First-principles data

- MoCrAs3 (space group C2/m, monoclinic): r²SCAN smallest arsenic–arsenic separation d_min 2.44 Å, Cr–As nearest-neighbor distance 2.48 Å, Mo–As nearest-neighbor distance 2.52 Å
- Hf3V8Mo (space group R3m, rhombohedral): r²SCAN smallest vanadium–vanadium separation d_min 2.50 Å, Hf–V nearest-neighbor distance 2.91 Å, V–Mo nearest-neighbor distance 2.93 Å
- Cu2PdSnSe4 (space group I-42m, tetragonal): r²SCAN Cu–Se nearest-neighbor distance 2.39 Å, Pd–Se nearest-neighbor distance 2.48 Å, Sn–Se nearest-neighbor distance 2.61 Å
- Pd6Sn2Se (space group P-62m): r²SCAN Pd–Se nearest-neighbor distance 2.62 Å, Pd–Sn nearest-neighbor distance 2.65 Å
- C24H20O10S2 (space group P-1, triclinic): r²SCAN+rVV10 H–O nearest-neighbor distance 1.00 Å, C–H nearest-neighbor distance 1.08 Å, C–O nearest-neighbor distance 1.31 Å, smallest carbon–carbon separation d_min 1.37 Å, O–S nearest-neighbor distance 1.46 Å
- Li2ScReN4 (space group I212121, orthorhombic): r²SCAN Re–N nearest-neighbor distance 1.80 Å, Li–N nearest-neighbor distance 2.01 Å, Sc–N nearest-neighbor distance 2.07 Å
- CsK5I6 (space group C2/m, monoclinic): r²SCAN+rVV10 K–I nearest-neighbor distance 3.42 Å, Cs–I nearest-neighbor distance 3.71 Å
- Hf3AuC (space group Pm-3m, cubic): r²SCAN Hf–C nearest-neighbor distance 2.22 Å, Hf–Au nearest-neighbor distance 3.14 Å
- PrAuPb (space group P63/mmc, hexagonal): r²SCAN Au–Pb nearest-neighbor distance 2.78 Å, Pr–Au nearest-neighbor distance 3.43 Å
- SrAl2SiS6 (space group C2/c, monoclinic): r²SCAN+rVV10 Si–S nearest-neighbor distance 2.12 Å, Al–S nearest-neighbor distance 2.22 Å, Sr–S nearest-neighbor distance 2.96 Å
- Zr3AuP (space group Cmcm, orthorhombic): r²SCAN Zr–P nearest-neighbor distance 2.52 Å, Zr–Au nearest-neighbor distance 2.84 Å
- La2MgIr3P4 (space group P-4m2, tetragonal): r²SCAN Ir–P nearest-neighbor distance 2.36 Å, Mg–P nearest-neighbor distance 2.55 Å, La–P nearest-neighbor distance 3.15 Å
- ScNi2RuC (space group P4/mmm, tetragonal): r²SCAN Ni–C nearest-neighbor distance 1.93 Å, Ru–C nearest-neighbor distance 2.01 Å, Sc–Ru nearest-neighbor distance 2.73 Å
- Sc4Ni2RuGa (space group R-3m, rhombohedral): r²SCAN Sc–Ru nearest-neighbor distance 2.70 Å, Sc–Ni nearest-neighbor distance 2.72 Å, Sc–Ga nearest-neighbor distance 2.81 Å
- Sc4Ir2Cu3 (space group P-3m1, trigonal): r²SCAN smallest copper–copper separation d_min 2.59 Å, Ir–Cu nearest-neighbor distance 2.67 Å, Sc–Ir nearest-neighbor distance 2.71 Å, Sc–Cu nearest-neighbor distance 2.73 Å
- SrCa8Mg4 (space group I4/mmm): r²SCAN smallest magnesium–magnesium separation d_min 3.40 Å, Ca–Mg nearest-neighbor distance 3.47 Å, Sr–Ca nearest-neighbor distance 4.11 Å
- NaTlCaO3 (space group P21/m, monoclinic): r²SCAN Tl–O nearest-neighbor distance 2.20 Å, Ca–O nearest-neighbor distance 2.28 Å, Na–O nearest-neighbor distance 2.43 Å
- Y3Pd2PtSn3 (space group P-62m, hexagonal): r²SCAN Pt–Sn nearest-neighbor distance 2.79 Å, Pd–Sn nearest-neighbor distance 2.82 Å, Y–Pt nearest-neighbor distance 3.03 Å
- K2MgU3O11 (space group R-3c): r²SCAN U–O nearest-neighbor distance 1.91 Å, Mg–O nearest-neighbor distance 2.14 Å, K–O nearest-neighbor distance 2.77 Å
- CeRuH6 (space group R-3m): r²SCAN Ru–H nearest-neighbor distance 1.67 Å, Ce–H nearest-neighbor distance 2.44 Å
- Ir3Zn4 (space group P63/m, hexagonal): r²SCAN Ir–Zn nearest-neighbor distance 2.57 Å, smallest zinc–zinc separation d_min 2.61 Å
- TiCu4 (space group Pnma, orthorhombic): r²SCAN smallest copper–copper separation d_min 2.47 Å, Ti–Cu nearest-neighbor distance 2.55 Å
- Cu3Te4 (space group C2/m, monoclinic): r²SCAN smallest copper–copper separation d_min 2.53 Å, Cu–Te nearest-neighbor distance 2.56 Å
- LaPd2BiAs (space group P4/nmm, tetragonal): r²SCAN Pd–As nearest-neighbor distance 2.53 Å, Pd–Bi nearest-neighbor distance 2.72 Å, La–As nearest-neighbor distance 3.32 Å
- MnBe12 (space group I4/mmm): r²SCAN smallest beryllium–beryllium separation d_min 2.06 Å, Mn–Be nearest-neighbor distance 2.51 Å
- NaNb3O8 (space group Pmmn): r²SCAN Nb–O nearest-neighbor distance 1.75 Å, Na–O nearest-neighbor distance 2.31 Å
- KGdFeO3 (space group Cmcm, orthorhombic): r²SCAN+U Fe–O nearest-neighbor distance 1.89 Å, Gd–O nearest-neighbor distance 2.32 Å, K–O nearest-neighbor distance 2.85 Å
- BaPd3Ge2 (space group P6/mmm): r²SCAN Pd–Ge nearest-neighbor distance 2.56 Å, Ba–Ge nearest-neighbor distance 3.51 Å
- Ni3Pd4Cu (space group C2/m, monoclinic): r²SCAN Ni–Pd nearest-neighbor distance 2.59 Å, Pd–Cu nearest-neighbor distance 2.61 Å
- K2CeSi3O9 (space group P63/m, hexagonal): r²SCAN Si–O nearest-neighbor distance 1.61 Å, Ce–O nearest-neighbor distance 2.25 Å, K–O nearest-neighbor distance 2.79 Å
- Na3GaAs2 (space group Ibam, orthorhombic): r²SCAN+rVV10 Ga–As nearest-neighbor distance 2.53 Å, Na–As nearest-neighbor distance 2.90 Å
- RbLi2PuCl6 (space group R-3, rhombohedral): r²SCAN+U Li–Cl nearest-neighbor distance 2.55 Å, Pu–Cl nearest-neighbor distance 2.73 Å, Rb–Cl nearest-neighbor distance 3.31 Å